{"compound": "Ge1 Se3 Sn1", "space_group": "P-31m", "system": "Sb_Sn, 1 of 6 replaced", "method": "r2SCAN+rVV10", "substitutional energy [eV]": 0.29}
{"compound": "Cl3 F1 H1 Na5", "space_group": "Cm", "method": "vdW-DF2", "remark": "doubtful: it includes the strain energy of another functional's geometry", "formation energy per atom [eV atom⁻¹]": -1.96}